Computed values

According to BEEF-vdW, a Nb_{Ta}[0] center (site 2 of 2) in Ta2NbV2N5 (P3m1) (40-atom host supercell, chemical potentials taken from the elemental phases) (remark: doubtful: it includes the strain energy of another functional's geometry) has a ΔEf of 0.0 eV. At the DFT (PBEsol) level, a Zr_{i}[0] center in Zr2N2O (I4/mmm) (25-atom host supercell, chemical potentials taken from the elemental phases) shows a ΔEf of 1.5 eV. According to LAK, a V_{Te}[0] center (site 2 of 4) in a sheet of Sb6SeTe8 (30-atom host supercell, chemical potentials taken from the elemental phases) (remark: doubtful: it includes the strain energy of another functional's geometry) has a ΔEf of 0.7 eV. According to rVV10, a V_{Ta}[0] center in Ta2CrS6 (C2/m) (36-atom host supercell, chemical potentials taken from the elemental phases) has a ΔEf of 3.9 eV. According to DFT-LDA, a Zn_{Te}[0] center (site 4 of 8) in Hg5Zn3Te8 (P1) (32-atom host supercell, chemical potentials taken from the elemental phases) (remark: doubtful: it includes the strain energy of another functional's geometry) has a ΔEf of 2.4 eV. At the r2SCAN-L level, a Se_{Sn}[0] center (next to 4 S and 2 Se) in PbSnSSe (P2/m) (32-atom host supercell, chemical potentials taken from the elemental phases) (remark: doubtful: it includes the strain energy of another functional's geometry) shows a ΔEf of 2.1 eV. At the AM05 level, a V_{Sn}[0] center in LaAu5Ga2Sn (P4/mmm) (36-atom host supercell, chemical potentials taken from the elemental phases) (remark: doubtful: it includes the strain energy of another functional's geometry) shows a ΔEf of 1.5 eV. According to DFT-LDA, a neutral O vacancy (site 1 of 6) in Hf2SnGeO8 (Pmmm) (24-atom cell, from the pure elements) (remark: doubtful: it includes the strain energy of another functional's geometry) has a ΔEf of 4.7 eV. According to DFT (r2SCAN), a V_{Ga}[0] center (next to 2 Ga and 8 Ti) in Ti5Ga3 (C2/c) (Ga-rich limit, 32-atom supercell) has a ΔEf of 2.6 eV. At the BEEF-vdW level, a V_{Hg}[0] center in CdHg2S3 (Cm) (30-atom host supercell, chemical potentials taken from the elemental phases) (remark: doubtful: it includes the strain energy of another functional's geometry) shows a ΔEf of 1.6 eV. According to DFT (PBEsol), a neutral Mg vacancy (site 1 of 2) in Mg5Pd4In4 (P-1) (26-atom cell, from the pure elements) has a ΔEf of 1.6 eV. According to DFT (r2SCAN), a V_{Zn}[0] center in Y4ZnN3 (P63/mmc) (48-atom host supercell, chemical potentials taken from the elemental phases) has a ΔEf of 0.9 eV.